Simulation summary

Compound; Symmetry; Theory; Calculated Eg^dir [eV]
orthorhombic N4 Ti3; Pnma; HSE06; 0.998
spinel CdIn2O4; Fd-3m; M05; 3.677